Within r2SCAN+U, V2SiO4 in Fd-3m, No. 227 is found to have an average on-site plus induced spin moment μs per V of 3 μB. Within DFT (r2SCAN), RuGa in C2/m is found to have a N_4d(EF) of Ru in states/(eV·Ru atom) of 0.57, a N_4s(EF) of Ga in states/(eV·Ga atom) of 0.027 and a N_4p(EF) of Ga in states/(eV·Ga atom) of 0.11. NiSn3(PO4)4 in Pm, No. 6 was studied in r2SCAN+U, where its me* equals 0.95 m₀. Within DFT (r2SCAN), Nb3Ni in Cmmm, No. 65 (remark: metallic, and in good metals electrons carry most of the heat) is found to have a bulk-to-shear modulus ratio of 3.16, a longitudinal wave velocity of 5.50 km s⁻¹, a shear-wave speed cs of 2.59 km s⁻¹, an average speed of sound of 2.92 km s⁻¹, a ΘD of 344 K and a κL,min of 0.93 W/mK. Within DFT (r2SCAN), Ag4Au3In2 in P-1, No. 2 is found to have a free-carrier plasma frequency of 6.87 eV, an RMS Fermi velocity of 11.1 ×10⁵ m/s, a ρλ of 12.1 ×10⁻¹⁶ Ω m², a lowest free-carrier plasma energy of 6.28 eV, an ωp,max of 7.31 eV and a figure of merit ρλ along the optimal transport axis of 10.7 ×10⁻¹⁶ Ω m². CaZrPd6 in P4/mmm, No. 123 was studied in DFT (r2SCAN), where its σ_abs/V for a small spherical nanoparticle in water at λ = 400–700 nm equals 11 μm²/μm³ and its σ_abs/V for a small spherical nanoparticle in water at λ = 700–1350 nm equals 3.8 μm²/μm³. Within DFT (r2SCAN), Ag3Pd3IrO8 in C2/m is found to have a free-carrier plasma frequency of 0.80 eV, an RMS Fermi velocity of 1.25 ×10⁵ m/s, a ρλ of 102 ×10⁻¹⁶ Ω m², a lowest free-carrier plasma energy of 0.64 eV, an ωp,max of 0.99 eV and a figure of merit ρλ along the optimal transport axis of 68.7 ×10⁻¹⁶ Ω m². Within DFT (r2SCAN), NiIrAu in P4/nmm, No. 129 is found to have an average Bader charge of Ni of 0.33 e, an average Bader charge of Ir of -0.15 e and an average Bader charge of Au of -0.18 e.